Computed values

compound  case  method  remark  result
the aqueous reaction HBr + Al(OH)2(PH2)(H2O) → PH3 + AlBr(OH)2(H2O)  undissociated molecules at 1 mol/L in pure water, no explicit solvent  PBE0-D3(BJ)/SMD//B3LYP-D4  checked against only a few measurements  Gibbs free energy of reaction at 25 °C -122.7 kJ mol⁻¹
transformation of H2O plus SiF(OH)(GeH3)2 into SiF(OH)2(GeH3) plus GeH4 under aqueous conditions  undissociated solutes at 1 mol L⁻¹ in pure water, no explicit solvent molecules  DLPNO-CCSD(T)/CBS//B3LYP-D4 plus ωB97M-V/SMD solvation  checked against only a few measurements  Gibbs free energy of reaction at 25 °C -108.7 kJ mol⁻¹
aqueous reaction C2H12O4Si4 (SMILES C[Si]1(C)O[SiH2]O[SiH2]O[SiH2]O1) + H2O → Si(OH)(CH3)2(OSiH2OSiH2OSiH2OH)  undissociated solutes at 1 mol L⁻¹ in pure water, no explicit solvent molecules  ωB97M-V/C-PCM//B3LYP-D4  checked against only a few measurements  Gibbs free energy of reaction at 25 °C 27.4 kJ mol⁻¹
aqueous H2O + Si(OH)3(OSc(OH)2(H2O)) reaction that gives Si(OH)4 + Sc(OH)3(H2O)  undissociated solutes at 1 mol L⁻¹ in pure water, no explicit solvent molecules  LC-ωPBE-D3(BJ)/SMD//B3LYP-D4  checked against only a few measurements  Gibbs free energy of reaction at 25 °C 20.1 kJ mol⁻¹
aqueous reaction H3PO4 + Si(OH)3(OSc(OH)2(H2O)) → Sc(OH)2(OP(O)(OH)2)(H2O) + Si(OH)4  undissociated solutes at 1 mol L⁻¹ in pure water, no explicit solvent molecules  DLPNO-CCSD(T)/CBS//B3LYP-D4 plus ωB97M-V/SMD solvation  checked against only a few measurements  Gibbs free energy of reaction at 25 °C -39.7 kJ mol⁻¹
aqueous reaction HOOCCOOH + Ge(OH)3(OSiH3) → Ge(OH)3(OC(O)(C(O)(OH))) + SiH3(OH)  undissociated solutes at 1 mol L⁻¹ in pure water, no explicit solvent molecules  DLPNO-CCSD(T)/CBS//B3LYP-D4 plus ωB97M-V/SMD solvation  checked against only a few measurements  Gibbs free energy of reaction at 25 °C 18.2 kJ mol⁻¹
transformation of HF plus Ge(OH)3(NHGeF3) into GeF4 plus Ge(OH)3(NH2) under aqueous conditions  undissociated solutes at 1 mol L⁻¹ in pure water, no explicit solvent molecules  ωB97M-V/C-PCM//B3LYP-D4  checked against only a few measurements  Gibbs free energy of reaction at 25 °C 1.9 kJ mol⁻¹
transformation of HF plus Si(OH)3(SiF3) into SiF4 plus SiH(OH)3 under aqueous conditions  undissociated solutes at 1 mol L⁻¹ in pure water, no explicit solvent molecules  r²SCAN-D4/SMD//B3LYP-D4  checked against only a few measurements; the continuum hydrates HF too weakly  Gibbs free energy of reaction at 25 °C -146.6 kJ mol⁻¹
the aqueous reaction H3PO4 + SiF2(OH)(CH2SiH3) → SiH3(CH3) + SiF2(OH)(OP(O)(OH)2)  undissociated molecules at 1 mol/L in pure water, no explicit solvent  LC-ωPBE-D3(BJ)/SMD//B3LYP-D4  checked against only a few measurements  Gibbs free energy of reaction at 25 °C -62.5 kJ mol⁻¹
transformation of HCl plus Ge(OH)3(NHGeF3) into GeF3Cl plus Ge(OH)3(NH2) under aqueous conditions  undissociated solutes at 1 mol L⁻¹ in pure water, no explicit solvent molecules  PBE0-D3(BJ)/SMD//B3LYP-D4  checked against only a few measurements  Gibbs free energy of reaction at 25 °C -19.0 kJ mol⁻¹
transformation of HF plus Si(SiH3)3(NHSiH3) into SiF(SiH3)3 plus SiH3(NH2) under aqueous conditions  undissociated solutes at 1 mol L⁻¹ in pure water, no explicit solvent molecules  r²SCAN-D4/SMD//B3LYP-D4  checked against only a few measurements; the continuum hydrates HF too weakly  Gibbs free energy of reaction at 25 °C -61.4 kJ mol⁻¹
transformation of H2O plus Ge(OH)2(GeH3)(OGeH3) into GeH3(OH) plus Ge(OH)3(GeH3) under aqueous conditions  undissociated solutes at 1 mol L⁻¹ in pure water, no explicit solvent molecules  r²SCAN-D4/SMD//B3LYP-D4  checked against only a few measurements  Gibbs free energy of reaction at 25 °C -5.1 kJ mol⁻¹
aqueous reaction Si(CH3)3(OSi(OH)3) + H3PO4 → Si(OH)(CH3)3 + Si(OH)3(OP(O)(OH)2)  undissociated solutes at 1 mol L⁻¹ in pure water, no explicit solvent molecules  DLPNO-CCSD(T)/CBS//B3LYP-D4 plus ωB97M-V/SMD solvation  checked against only a few measurements  Gibbs free energy of reaction at 25 °C 12.6 kJ mol⁻¹
aqueous reaction C2H8O2Si2 (SMILES C[Si]1(C)O[SiH2]O1) + H3PO4 → Si(CH3)2(OSiH2OH)(OP(O)(OH)2)  undissociated solutes at 1 mol L⁻¹ in pure water, no explicit solvent molecules  ωB97M-V/SMD//B3LYP-D4  checked against only a few measurements  Gibbs free energy of reaction at 25 °C -86.4 kJ mol⁻¹; electronic reaction energy ΔE -136.3 kJ mol⁻¹
aqueous transformation of the reactants H2O2 and Al(OH)2(OAlCl2(H2O))(H2O) into the products AlCl2(OOH)(H2O) and Al(OH)3(H2O)  undissociated solutes at 1 mol L⁻¹ in pure water, no explicit solvent molecules  PBE0-D3(BJ)/SMD//B3LYP-D4  checked against only a few measurements  Gibbs free energy of reaction at 25 °C 65.0 kJ mol⁻¹
transformation of SiH3(CH3) plus H2O2 into SiH2(OH)(CH3) plus H2O under aqueous conditions  undissociated solutes at 1 mol L⁻¹ in pure water, no explicit solvent molecules  LC-ωPBE-D3(BJ)/SMD//B3LYP-D4  checked against only a few measurements  Gibbs free energy of reaction at 25 °C -423.5 kJ mol⁻¹
transformation of SiF3(NHSiF3) plus H2O into SiF3(NH2) plus SiF3(OH) under aqueous conditions  undissociated solutes at 1 mol L⁻¹ in pure water, no explicit solvent molecules  ωB97M-V/SMD//B3LYP-D4  checked against only a few measurements  Gibbs free energy of reaction at 25 °C -52.2 kJ mol⁻¹; electronic reaction energy ΔE -32.4 kJ mol⁻¹
transformation of H2O2 plus SiH2(OH)(GeH3) into H2O plus SiH(OH)2(GeH3) under aqueous conditions  undissociated solutes at 1 mol L⁻¹ in pure water, no explicit solvent molecules  LC-ωPBE-D3(BJ)/SMD//B3LYP-D4  checked against only a few measurements  Gibbs free energy of reaction at 25 °C -438.1 kJ mol⁻¹
reaction SiF3(N(CH3)2) + H2O → CH3(NHCH3) + SiF3(OH) in aqueous solution  undissociated solutes at 1 mol L⁻¹ in pure water, no explicit solvent molecules  LC-ωPBE-D3(BJ)/SMD//B3LYP-D4  checked against only a few measurements  Gibbs free energy of reaction at 25 °C -43.3 kJ mol⁻¹
formation of Sn(OH)(CH3)2(OP(O)(OH)2) and Sn(OH)3(CH3) from Sn(OH)(CH3)2(OSn(OH)2(CH3)) and H3PO4 in water  undissociated solutes at 1 mol L⁻¹ in pure water, no explicit solvent molecules  PBE0-D3(BJ)/SMD//B3LYP-D4  checked against only a few measurements  Gibbs free energy of reaction at 25 °C -47.7 kJ mol⁻¹
transformation of HCl plus Hf(OH)3(NHHfF3) into HfF3Cl plus Hf(OH)3(NH2) under aqueous conditions  undissociated solutes at 1 mol L⁻¹ in pure water, no explicit solvent molecules  LC-ωPBE-D3(BJ)/SMD//B3LYP-D4  checked against only a few measurements  Gibbs free energy of reaction at 25 °C -70.9 kJ mol⁻¹
transformation of CH3C(O)OOH plus SiF(OH)2(GeH3) into CH3COOH plus SiF(OH)2(OGeH3) under aqueous conditions  undissociated solutes at 1 mol L⁻¹ in pure water, no explicit solvent molecules  ωB97M-V/SMD//B3LYP-D4  checked against only a few measurements  Gibbs free energy of reaction at 25 °C -474.7 kJ mol⁻¹; electronic reaction energy ΔE -481.3 kJ mol⁻¹
aqueous reaction HF + H12OSi6 (SMILES O[SiH]1[SiH2][SiH2][SiH2][SiH2][SiH2]1) → SiHF(OH)(SiH2SiH2SiH2SiH2SiH3)  undissociated solutes at 1 mol L⁻¹ in pure water, no explicit solvent molecules  LC-ωPBE-D3(BJ)/SMD//B3LYP-D4  checked against only a few measurements; the continuum hydrates HF too weakly  Gibbs free energy of reaction at 25 °C -97.1 kJ mol⁻¹
aqueous H2O + Zr(OH)3(OZrF2(OH)) reaction that gives ZrF2(OH)2 + Zr(OH)4  undissociated solutes at 1 mol L⁻¹ in pure water, no explicit solvent molecules  r²SCAN-D4/SMD//B3LYP-D4  checked against only a few measurements  Gibbs free energy of reaction at 25 °C 6.5 kJ mol⁻¹